Compound, Symmetry, Method, Result
TmPdAs, #62, r2SCAN, D(EF) 0.015 per eV per atom
Pt7In, #225, r2SCAN, free-carrier plasma frequency 5.78 eV; Fermi velocity vF (rms) 4.02 ×10⁵ m/s; product of resistivity and mean free path 6.56 ×10⁻¹⁶ Ω m²